Calculated properties

Crystal  System  Functional  Remark  Result
a free-standing (101) film of 3 cation layers cut from monoclinic (P21/c) Hf0.5Zr0.5O2  Hf and Zr in alternate planes, bare  r2SCAN+rVV10  not checked against measurements; the film left that phase as it relaxed, and what it became depends on the search  ⟨dM–O⟩ for μ_2-O at the higher-E_vac surface 1.95 angstrom; Bader charge averaged over O atoms bound to 2 cations on the face of higher vacuum level -1.21 e; ⟨dM–O⟩ for μ_3-O at the higher-E_vac surface 2.15 angstrom; Bader charge averaged over O atoms bound to 3 cations on the face of higher vacuum level -1.33 e; ⟨dM–O⟩ for μ_4-O at the higher-E_vac surface 2.23 angstrom; Bader charge averaged over O atoms bound to 4 cations on the face of higher vacuum level -1.38 e
a free-standing (112) film of 10 cation layers cut from tetragonal (P42/nmc) HfO2  indexed on a 3.6 × 3.6 × 5.2 Å cell, bare  r2SCAN+rVV10  not checked against measurements; the film left that phase as it relaxed, and what it became depends on the search  average bond length of 2-fold coordinated surface O 2.00 angstrom; ⟨q_Bader⟩ of surface O_2c -1.26 e; average bond length of 3-fold coordinated surface O 2.10 angstrom; ⟨q_Bader⟩ of surface O_3c -1.31 e
slab model of the orthorhombic Pca21 ZrO₂ (101) surface (free-standing, 6 cation layers)  polar c axis, OH⁻ groups added to the positive face and H⁺ ions to the negative face, 1 of each per 37 Å² surface cell  r2SCAN+rVV10  not checked against measurements  mean M–(μ_2-O) bond distance on the face with positive bound charge 2.03 angstrom; mean Bader charge qB of μ_2-O at the surface on the positive side of the polarization -1.28 e; mean M–(μ_3-O) bond distance on the face with positive bound charge 2.18 angstrom; mean Bader charge qB of μ_3-O at the surface on the positive side of the polarization -1.33 e; mean length of the bonds from OH to its 2 coordinating metal ions at the positive polar termination 2.23 angstrom; mean Bader charge of μ_2-OH on the face at the positive end of the polarization -0.71 e